{"formula": "hydroxylated monoclinic HfO2(001), with 7.6 bridging OH per nm²", "case": "surface Hf atom (bonded to 6 O, and to N of the adsorbate; 1.1 Å below the adsorbate-free surface's top heavy atom) beside intact adsorbed NH3, coverage 0.95 per nm²", "xc": "r²SCAN+rVV10", "shortest Hf–O bond length [Å]": 2.00, "longest Hf–O bond [Å]": 2.25, "Hf–N bond length to the adsorbate [Å]": 2.37}